Calculated properties

* GaN(10-10) with one NH2 on each top Ga and one H on each top N, after 4.1 NH2 per nm² are replaced by Br, periodic surface cell, 0.99 nm² in area: r2SCAN+rVV10 (remark: from a provisional projection) bond-averaged Br-Ga ICOHP for added Br atoms with Ga coordination number 1 -5.76 eV, average Br–Ga ICOBI of added Br atoms coordinated to 1 Ga 0.79